{"compound": "rhombohedral perovskite AlLaO3", "system": "Pt_La", "method": "r²SCAN", "remark": "the spin is unsure", "μ_Pt in the PAW sphere at defect charge state q = 0 [Bohr magnetons]": 0.60, "μ_Pt in the PAW sphere at defect charge state q = -2 [Bohr magnetons]": 0.76}